When H/Co(0001) with 6.3 H atoms nm⁻² adsorbed on the originally clean surface (surface area of 0.63 nm² per cell) is calculated with r2SCAN+rVV10 (remark: from a provisional projection), the mean H-Co ICOHP (added H bonded to 3 Co, in an hcp hollow) is -1.41 eV and the mean H-Co bond order ICOBI (added H bonded to 3 Co, in an hcp hollow) is 0.20.